Simulation summary

According to TASK on r2SCAN geometries, cubic SrTiO<sub>3</sub> (Pm-3m) doped with La on 12.5% of the Sr sites (2.1×10²¹ cm⁻³) (periodic array of neutral dopants, at the undoped r2SCAN lattice, no spin-orbit coupling) (remark: the same calculation in HSE06 missed its lab check; forms that distort the whole host were lower) has a calculated energy gap change of the dopant-free host with an equal number of excess electrons in a homogeneous neutralizing background of 0.203 eV, a m*<sub>e</sub>,opt of the undoped host at matched carrier density with jellium compensation of 0.807 m₀ and an intraband plasma frequency of the pure host at equal electron doping with a homogeneous neutralizing background of 1.89 eV. At the r²SCAN level, an O atom (bonded to 1 Ga and 3 Zn; 2.48 Å from the defect) at interstitial H (charge -1; as H on metal; nearest metals Zn at 1.6 Å, Zn at 1.9 Å, In at 2.0 Å, Zn at 2.2 Å and In at 3.4 Å) in a-InGaZnO (In:Ga:Zn = 5:1:6) (remark: such values missed their lab check; a learned potential made the glass; usually not the lowest form at this charge; the sign means little, as η is near 1) shows a NQCC C_Q for ¹⁷O of 2.51 MHz and an electric field gradient asymmetry parameter of 0.94. According to optB88-vdW//rev-vdW-DF2, the decomposition of adsorbed SiCl<sub>3</sub>N(CH<sub>3</sub>)<sub>2</sub> to adsorbed SiCl<sub>2</sub>N(CH<sub>3</sub>)<sub>2</sub> and adsorbed Cl on silicon-terminated HfSi(210) (indexed with b < c < a) (remark: the same calculation in rev-vdW-DF2 missed its lab check) has an activation barrier relative to the adsorbed reactant of 0.14 eV and a TS energy vs. gas-phase reactant of -0.89 eV. At the TASK level, interstitial hydrogen near the interface between amorphous SiO<sub>2</sub> and monolayer MoS<sub>2</sub> (0.4 Å into the monolayer MoS2 from interface 1, bonded to 1 O at charge +1, bonded to 1 S at charge -1) (remark: one site in one model; includes a wider rearrangement of the stack; its depth differs with its charge; the same calculation in HSE06 missed its lab check) shows an effective correlation energy U for defect charge q = 0 of 0.34 eV. According to HSE06 on r2SCAN geometries, an O atom (bonded to 4 In; 3.05 Å from the defect) at an O vacancy (charge 0; the missing O was bonded to 3 In and 1 Zn; nearest metals In at 2.0 Å, In at 2.2 Å, In at 2.5 Å, Zn at 3.3 Å and In at 3.5 Å) in a-In-Zn-O (cation ratio In:Zn = 5:1) (remark: such values missed their lab check; a learned potential made the glass; it may ionize in a larger cell) has a NQCC C_Q for ¹⁷O of 2.11 MHz. At the HSE06 on r2SCAN geometries level, an In atom (bonded to 5 O; 3.90 Å from the defect) at interstitial H (charge +1; as a hydroxyl; nearest metals In at 2.4 Å, In at 2.4 Å, In at 2.5 Å, In at 2.7 Å and In at 3.5 Å) in In<sub>2</sub>O<sub>3</sub> with an amorphous structure (remark: such values missed their lab check, which had only other elements; a learned potential made the glass; the structure isn't a minimum in HSE06) shows a ¹¹⁵In NQCC (C_Q) of 203 MHz. At the binary-encounter-Bethe (BEB) theory on G0W0 levels//ωB97X-D3(BJ) level, gaseous BCl(NMe3) (name: chloro(trimethylamine)boron) (remark: not checked against measurements) shows a total electron-impact ionization cross section at 50 eV of 16.8 Å², a total electron-impact ionization cross section at 70 eV of 17.5 Å², a total electron-impact ionization cross section at 100 eV of 16.8 Å², a total electron-impact ionization cross section at 200 eV of 13.0 Å², a total electron-impact ionization cross section at 500 eV of 7.51 Å² and a total electron-impact ionization cross section at 1000 eV of 4.52 Å². At the r2SCAN molecular dynamics level, one impact of a neutral 5 eV Cl atom on TiN(100) surface without adsorbates (incident along the normal, aimed at a point 0.1 Å from the highest Ti atom, on a line that passes 0.10 Å from Ti 0.2 Å below the top and 0.10 Å from N 2.2 Å below the top, slab at 0 K, depths below the host's highest atom, negative above it) (remark: the total energy wasn't well conserved; one trajectory, not a mean) shows an E<sub>kin</sub>,proj(t = 1.3 fs) of 7.80 eV, an E<sub>kin</sub>,proj(t = 10.8 fs) of 8.41 eV, an E<sub>kin</sub>,proj(t = 20 fs) of 8.38 eV, an E<sub>kin</sub>,proj(t = 31.2 fs) of 0.55 eV, an E<sub>kin</sub>,proj(t = 39.2 fs) of 1.27 eV and an E<sub>kin</sub>,proj(t = 57 fs) of 2.24 eV. According to r²SCAN, the 96 O atoms in a-In-Zn-O (cation ratio In:Zn = 2:1) (defect-free, quenched sample 4) (remark: not checked against measurements; a learned potential made the glass) has an rms deviation of per-atom initial-state O 1s shifts from their mean of 0.29 eV, a lowest initial-state O 1s BE shift relative to the site average of -0.79 eV and a maximum ΔE<sub>B</sub>(O 1s) (initial-state, relative to the atoms' mean) of 0.60 eV. At the B3LYP-D4/C-PCM level, the intermediate in aqueous ClO⁻ oxidation of the Si-Ge bond in the SiH(OH)<sub>2</sub>-GeH<sub>3</sub> SiGe cluster model (3 further explicit waters, etchant at 1 mol/L, multistep oxidation; at this point: adduct) shows a Si–Ge distance to the leaving group of 2.435 Å. At the LC-ωPBE-D3(BJ)/SMD//B3LYP-D4 level, Ti–O bond scission in Ti(OH)<sub>3</sub>-OTi(OH)<sub>3</sub>, a molecular model of TiO<sub>2</sub>, via acidic hydrolysis with H<sub>3</sub>O⁺ in water (4 further explicit waters, etchant at 1 mol/L, hydrolysis) (remark: this method missed its lab check; the metal has fewer neighbors than in many solids, so may react far more easily than its film; the metal may hold too few waters; ωB97M-V's barriers on metals are below measured ones; forms with a further bridge, which can be much lower, were left out) shows a Gibbs free energy barrier at 25 °C (largest rise from the reactants or any preceding minimum) of 45.8 kJ/mol and a log10 k (Eyring, per bond, k in s⁻¹, 25 °C, 1 M etchant) of 4.8. At the r2SCAN-D4//rev-vdW-DF2 level, the sublimation 2 Ho(O2CtBu)3(s) → Ho2C30H54O12(g) (chain structure, space group P63/m, an ordered model of a disordered crystal) (remark: the same calculation in rev-vdW-DF2 missed its lab check on differences between like compounds; the volume may be wrong, to judge by measurements) shows a magnitude of the static lattice energy (vibrations neglected) of 287.0 kJ/mol and a ΔH<sub>subl</sub> at T = 298 K of 282.4 kJ/mol. At the PBEsol ΔSCF on r2SCAN+rVV10 geometries level, a C atom (in a molecule with no bond to the surface; bonded to 2 H, N and C; one of 2 alike) of intact adsorbed SiMe3(NEt2) on Ru(0001) with one fcc-bound H atom per top-layer Ru atom (coverage 0.99 per nm²) (remark: not checked against measurements; at best metastable, as a reacted form is lower) shows a core-level C 1s binding-energy shift (relative to C bonded to 2 H, N and C in gaseous SiMe3(NEt2), after adding the adsorbate-free surface's work function) of -1.30 eV. According to vdW-DF2, HCOOH on unpassivated, bare Ti(0001) (coverage 0.84 per nm², reacted: split into CHO2 (on Ti) and H (on Ti), 1 O-H bond opened) (remark: the same calculation in r2SCAN+rVV10 missed its lab check; other products may be lower) has a reactive adsorption energy from the gas (negative if exothermic) of -4.96 eV. At the optB86b-vdW level, a bilayer of GaSe-type Ga2SeTe (Te-Ga-Ga-Se from the bottom) on SnSe2 sliding from AbC AbbA to AbC BccB stacking (sites lettered from the bottom, anions in capitals, strained to a common lattice) (remark: not checked against measurements; rough, as the gap is nearly or fully closed; sensitive to the choice of valence shells) shows an interlayer binding energy (in AbC AbbA stacking) of 20.96 meV/Å², a sliding barrier out of AbC AbbA stacking of 24.81 meV per unit cell, an energy barrier per interface area for sliding out of AbC AbbA stacking of 1.900 meV/Å², a per-cell sliding energy barrier out of AbC BccB stacking of 16.89 meV per unit cell and a peak interlayer shear stress (out of AbC AbbA stacking) of 403 MPa. At the RPBE on r2SCAN geometries level, the recoil ejection of Ge from the surface of O/Ge(100) at a coverage of 1.6 nm⁻² (substrate initially bare with p(2×2) buckled dimers) (kick along the outward normal to the Ge atom, which has 3 Ge-Ge and 2 Ge-O bonds to the surface and lies 0.82 Å below the highest atom, 1.28 nm² cell at 0 K) (remark: the same calculation in r2SCAN missed its lab check on differences between elements' cohesive energies) shows an E<sub>removal</sub> (neutral Ge to infinite separation, unrelaxed) of 6.43 eV. According to r²SCAN, the N<sub>O</sub>-V<sub>O</sub> complex in sapphire (aluminum oxide) (net spin 0 μB at charge +1 and 1 μB at charge 0) (remark: such barriers missed their lab check, and real ones can be far lower) has an activation barrier for capture of an electron at charge +1, Marcus model of 0.99 eV, a classical hole trapping barrier from configuration-coordinate potential energy curves, defect charge 0 before capture of 0.63 eV and a ΔE<sub>b</sub> for h⁺ capture (Marcus), initial charge state 0 of 0.52 eV. According to r2SCAN+rVV10, the etch step (*CH2)Si(CH3)3 + HF(g) + NH3(g) → *CH3 + NH3(g) + SiF(CH3)3(g) (HF breaking the last Si-C back bond, with NH3 as the proton's relay) on α-cristobalite SiO2(101) with 4.9 single silanols per nm² (1.63 nm² cell) (remark: not checked against measurements) has an energy of co-adsorption of both molecules prior to reaction (exothermic negative) of -1.63 eV, an energy of the separated products relative to the separated reactants of -1.31 eV, a reaction energy E<sub>rxn</sub> (separated reactants to separated products, best of the sites sampled) of -1.37 eV, a relative energy of the adsorbed product state (separated reactants = 0) of -2.34 eV and a ΔE<sub>des</sub> for removal of both gas-phase products of 1.03 eV. At the ωB97M-V//r2SCAN+rVV10 level, the reaction Mn(en)* + 2 Cl* → Mn vacancy + MnCl2(en)(g) (en = ethylenediamine) at a top Mn atom (originally bonded to 5 Cl) on (10-14) facet of MnCl<sub>2</sub> (1.58 nm² cell) (remark: not checked against measurements) shows an energy required for desorption of the etch product of 2.96 eV. At the rev-vdW-DF2 on r2SCAN+rVV10 geometries level, the reaction Ge-Ge + H2 → Ge-H + H-Ge of one molecule with one Ge-Ge bond in amorphous-phase GeSe (at one 2.55 Å bond picked as typical, with the attacked Ge bonded to 2 Se and 2 Ge, and the leaving Ge to 3 Se and 1 Ge at angles of 105°, 115° and 132° to the bond) (remark: barely checked against measurements; a learned potential made the glass; other bonds change too; probably about 0.2 eV too low, to judge by coupled cluster on molecules; a higher saddle may lie on the way) shows a reaction barrier measured from the molecule's most stable state beside the bond of 0.81 eV. According to GGA-PBEsol, an individual W adatom on Pt(111) in the presence of 0.25 ML of coadsorbed S (remark: the same calculation in r2SCAN+rVV10 missed its lab check on metal adatoms; the added element's arrangement is assumed) has an energy of adsorption from the free atom (negative for stable adsorption) of -7.142 eV. According to r²SCAN, MgZnO2 (Pmc21) with F on 1.56% of the O sites (6.6×10²⁰ cm⁻³) (ordered alloy, periodic array of neutral dopants, site beside 2 Mg and 2 Zn, at the undoped r2SCAN lattice, site symmetry m, no spin-orbit coupling) (remark: not checked against measurements; another form is close in energy, and other methods may prefer it) has a Fermi level position above the CBM of 0.738 eV. According to r2SCAN-D4//ωB97X-D3(BJ), Al(CH<sub>3</sub>)<sub>2</sub>Cl + CH<sub>3</sub>CH(CH<sub>3</sub>)OH → Al(CH<sub>3</sub>CH(CH<sub>3</sub>)O)(CH<sub>3</sub>)Cl + CH<sub>4</sub> (protonolysis, gas phase) has a Δ<sub>r</sub>H(298 K) of -143.9 kJ/mol. At the DD-RSH-CAM level, Bi on S's site in wurtzite CdS (P63mc) shows a r<sub>min</sub>(Bi–S), charge state q = +3 of 2.75 Å, a magnitude of the Bi displacement from its lattice site for defect charge +3 of 2.26 Å, a r<sub>min</sub>(Bi–Cd), charge state q = +1 of 2.86 Å, a magnitude of the Bi displacement from its lattice site for defect charge +1 of 0.09 Å, a r<sub>min</sub>(Bi–Cd), charge state q = 0 of 2.79 Å and a magnitude of the Bi displacement from its lattice site for defect charge 0 of 0.08 Å.